Compound, Case, Method, Bond length r(Ce–O) to the ligand's carboxyl group [Å], min. Ce–water bond length [Å], Maximum Ce–O(water) bond length [Å]
[Ce(C₄H₂O₄)(H₂O)₈]⁺ cation in water, "capped square antiprismatic, doublet, ligand bound by 1 carboxyl O; ligand, in any protonation state: maleate", B3LYP-D4/C-PCM with no outer waters, 2.446, 2.578, 2.683